Computed values

## In2GaAlO6 (space group P-6m2)
DFT (PBE) results
lowest Γ-point phonon frequency excluding acoustic modes (imaginary reported as negative): 85.54 1/cm

## rhombohedral RhAl4 (space group R-3m, no. 166)
MACE-MPA-0 (machine-learned potential) results
lowest Γ-point phonon frequency excluding acoustic modes (imaginary reported as negative): 74.77 1/cm

## defect chalcopyrite ZnGa2Se4 (space group I-4, no. 82), +1% biaxial strain parallel to (001)
DFT (PBE) results
lowest Γ-point phonon frequency excluding acoustic modes (imaginary reported as negative): 77.21 1/cm
average high-frequency dielectric constant: 7.660
long-wavelength index of refraction (isotropic average): 2.768

## trigonal In3P2As (space group P3m1, no. 156), -0.75% biaxial strain parallel to (0001)
PET-OMat-S+D3(BJ) (machine-learned potential) results
lowest Γ-point phonon frequency excluding acoustic modes (imaginary reported as negative): 39.01 1/cm

## HfO2 (space group P42/nmc), -0.75% biaxial strain in the (001) plane
DFT (PBE) results
lowest Γ-point phonon frequency excluding acoustic modes (imaginary reported as negative): 66.58 1/cm
average high-frequency dielectric constant: 5.017
lab value: unstrained HfO2 (phase not stated): electronic permittivity = 4 (from refractive index squared)

## Al2NP (space group P3m1)
PET-OMat-S (machine-learned potential) results
lowest Γ-point phonon frequency excluding acoustic modes (imaginary reported as negative): 150.3 1/cm

## vacancy-ordered double perovskite Rb2SnCl6
r2SCAN meta-GGA results
lowest Γ-point phonon frequency excluding acoustic modes (imaginary reported as negative): 32.05 1/cm

## orthorhombic SnSiO4 (space group Cmmm, no. 65), -0.75% biaxial strain parallel to (001)
DFT (PBEsol) results
lowest Γ-point phonon frequency excluding acoustic modes (imaginary reported as negative): 130.2 1/cm
average high-frequency dielectric constant: 4.050